[optB88-vdW//r²SCAN+rVV10] amorphous HfO2 surface with an OH density of 6.7 nm⁻², methoxo(methyl)bis(methylcyclopentadienyl)hafnium adsorbed on a full inhibitor layer of acetylacetone (enol) (bound by Hacac + OH* → C5H7O2* + H2O; 3.3 per nm²), 1.19 nm² supercell (remark: not checked against measurements; one patch of a glass that a learned potential made): molecular adsorption energy (negative if bound) = -1.01 eV
[optB88-vdW//r²SCAN+rVV10] clean W(110), 1,2-ethanedithiol adsorbed, 1.13 nm² supercell (remark: not checked against measurements): molecular adsorption energy (negative if bound) = -2.54 eV